| formula | space group | case | functional | remark | result |
|---|---|---|---|---|---|
| zircon-type HfSiO4 | - | Sb_{Hf} defect, charge 0, spin 1/2, about D2d symmetry, nucleus: Sb with 8 O at 2.15 to 2.32 Å, part of the defect and with the most spin | PBEsol on HSE06 geometries | this charge is never the stable one; the isotropic part lacks core polarization; in a test radical the isotropic part was over 25% off the all-electron value | isotropic part of the ¹²¹Sb hyperfine tensor 18730 MHz; ¹²¹Sb dipolar hyperfine coupling T (A∥ = a_iso + 2T) 3.24 MHz |
| intermediate in the aqueous cleavage of the Si-Si bond of Si(OH)3-SiH2SiH3 (a cluster model of silicon) by HF2⁻ | - | 3 further explicit waters, etchant at 1 mol/L, associative path; at this point: adduct | B3LYP-D4/C-PCM | - | Si–Si_LG distance (LG: leaving group) 2.351 Å; new-bond length d(Si–F) 1.766 Å; bond angle between the newly attached and departing groups 87 deg |
| HfO2/SiO2 on Si0.75Ge0.25(001) strained to Si | - | Hf atom (bonded to 6 O at 1.95 to 2.49 Å; 0.8 Å into the amorphous SiO2 from the SiO2/HfO2 interface nearest the channel's lower face) in a stack | DFT-HSE06 | one small model of the interface; the alloy is an ordered stand-in | ground-state IAO charge of Hf 1.65 e |
| InGaZnO4 | P2/m | Hf_{In}-F_{i} complex, with its cations ordered, on the In site with 6 O neighbours at a mean 2.19 Å, net spin 1 μB at charge +1 and 0 μB at charge 0, in a metastable form at charge 0 | r2SCAN + one-dimensional multiphonon theory with HSE06 coupling | other routes probably dominate; such values missed their lab check badly, and real capture can be far faster | direct multiphonon electron capture cross-section at 300 K, charge state +1 3.3e-16 cm² |
| low-cristobalite SiO2(101) (single-silanol coverage: 4.9 nm⁻²) | - | band of the wag of CH2 bonded to C and Ru (the higher in wavenumber of 2 such; one mode per cell) at the reacting site after the step O-H* + Ru(EtCp)(dmpd) → O-Ru(dmpd)* + EtCpH (dmpd = 2,4-dimethylpentadienyl), 1.6 nm² cell | DFT-PBEsol | such values missed their lab check in r2SCAN+rVV10; the product may have lower forms | ν̃_harm 1023 1/cm |
| HfAl2O5 in the amorphous state | - | reaction Al-O + H2 → Al-H + H-O of one molecule with one Al-O bond, at one 1.8 Å bond picked for a low transition state, with the attacked Al bonded to 4 O, and the leaving O to 3 Al at angles of 120° and 131° to the bond | rev-vdW-DF2 on r2SCAN+rVV10 geometries | the same calculation in r2SCAN+rVV10 missed its lab check on reaction energies; a learned potential made the glass; other bonds change too; the search is unsure in glasses with a metal; includes a lasting rearrangement of the glass | E(product) − E(empty glass) − E(free molecule) 0.92 eV |
| gas-phase dissociative ionization e⁻ + TaO(OH)(OtBu)2 → TaO(OtBu)2 + OH⁺ + 2 e⁻ | - | - | PBE0-D3(BJ)//ωB97X-D3(BJ) | not checked against measurements | thermochemical threshold E_th(0 K) 18.34 eV |
| Hf2Si2O5N2 in the amorphous state | - | one H2O molecule, at one cell's bottleneck, in a ring of 3 Hf, 2 Si, 1 N and 4 O atoms, centred 1.84 Å from the nearest atom of the undisturbed glass, closest contact H to O 1.45 Å, at the transition state | r2SCAN+rVV10 | a learned potential made the glass; for the intact gas, which may also react with the glass | net molecular charge (Bader) -0.04 e; maximum bond length in the molecule 0.994 Å; maximum host-atom displacement 0.64 Å; energy cost of deforming the glass 1.07 eV |
| an O vacancy near the interface of amorphous Al2O3 on ZnO(11-20) | - | 0.5 Å into the ZnO from interface 1 | DFT-r2SCAN | one site in one model; shallow levels aren't counted | charge state with minimum formation energy at the ZnO VBM 2 e; q (E_F at ZnO CBM) 0.00 e |
| Co at the coincidence interface of Mo(110) with TiN(001) | - | substituting on the most open Mo site, one solute atom per 0.84 nm², matched at 12:10 surface cells, rotated by 26.2°, TiN strained by -1.9% and -4.1% | DFT-r2SCAN | not checked against measurements; an idealized interface, with no sites tried inside the TiN | E_seg relative to a substitutional site in bulk Mo (negative if bound) -0.20 eV |
| uncovered (111) face of aluminum | - | band of the bend of CH bonded to two C (mixed with the C-C stretch of CH bonded to two C; bend of CH bonded to two C and Ru; the highest in wavenumber of 6 such; one mode per cell) at the reacting site after the step RuCp2 → Ru(C5H5)* + C5H5*, 1.1 nm² cell | r2SCAN+rVV10 | the product may have lower forms | contribution of the assigned motion to the band 41 % |
| gaseous Pt(MeCp)Me2(NH2) | - | name: amidodimethyl(methylcyclopentadienyl)platinum | binary-encounter-Bethe (BEB) theory on G0W0 levels//ωB97X-D3(BJ) | not checked against measurements | electron-impact TICS at 10 eV 1.01 Å²; electron-impact TICS at 12 eV 2.68 Å²; electron-impact TICS at 15 eV 6.33 Å²; electron-impact TICS at 20 eV 13.5 Å²; electron-impact TICS at 30 eV 23.5 Å²; electron-impact TICS at 50 eV 31.2 Å² |
| clean Si(111)-2×2 with adatoms | - | gain peak (mostly the Si-H stretch of SiH bonded to three Si) in the infrared difference spectrum (after less before, reacting groups only, field normal to the surface, 20 cm-1 line width) of the step AsH3(g) → AsH2* + H* (at an adatom and the nearest rest atom (bare Si and bare Si)), 1.5 nm² cell | r2SCAN+rVV10 | the product may have lower forms | ν̃_harm 2153 1/cm |
| clean Cu(100) single-crystal surface | - | ordered monolayer of the amine C6H7N (R-NH2 → RNH2*, R = phenyl), 5.26 molecules per nm², 2 per cell | optB88-vdW on rev-vdW-DF2 geometries | not checked against measurements; not every molecule is bonded to the surface | monolayer formation energy per molecule from the uncoated substrate and the vapor (negative values favorable) -0.96 eV |
| the reaction Hf(NH3)Cp2* → Hf(NH2)Cp2* + H* on Hf/N-terminated HfN(100) | - | - | r2SCAN+rVV10//rev-vdW-DF2 | the same calculation in rev-vdW-DF2 missed its lab check; the barrier may be far too high, as the path may not begin at the reactant's lowest pose; DFT didn't follow the whole path | E_a from the adsorbed reactant 1.42 eV |
| solid Ag2(C10H19N2)2 (C10H19N2 has SMILES CC(C)(C)N=C1CCC(C)(C)[N-]1) | - | molecular crystal, space group P21/c, 2 formula units per primitive cell | rev-vdW-DF2 | - | lowest optical phonon frequency at Γ 25 1/cm |